Computed values

r²SCAN ΔSCF on r²SCAN+rVV10 geometries gives an O atom (in CoHO2; bonded to H and O) of the adsorbed product of the step O-Co(C5H5)* + H2O2 → O-Co(OOH)* + CpH (earlier: CoCp2 binds at O-H and loses Cp as CpH) on α-cristobalite SiO$_{2}$(101) surface with 4.9 single silanol groups per nm² (at a coverage of 0.61/nm²) (remark: its lab check passed, but had no case like this; the product may have lower forms) an O 1s binding energy (referenced to the vacuum level of the adsorbate-free surface, calibrated to one measured line) of 538.37 eV, an O 1s CLS relative to the substrate component of 0.40 eV, an initial-state part of BE(O 1s) − BE(substrate O 1s) of 0.86 eV and a final-state (screening) contribution to the O 1s binding energy shift from the substrate line of -0.46 eV. PBEsol ΔSCF on r²SCAN+rVV10 geometries gives a surface O atom (bonded to 3 Hf, and to Ti of the adsorbate; 1.3 Å below the adsorbate-free surface's top heavy atom) beside intact adsorbed Ti(OMe)4 on monoclinic HfO$_{2}$(-111) hydroxylated to 2.3 bridged and 2.3 terminal OH groups/nm² (at a coverage of 0.76/nm²) (remark: its lab check passed, but had no case like this; a bond of the surface opens) an O 1s binding energy (referenced to the vacuum level of the adsorbate-free surface, calibrated to one measured line) of 535.80 eV and an O 1s CLS relative to the substrate component of 0.45 eV.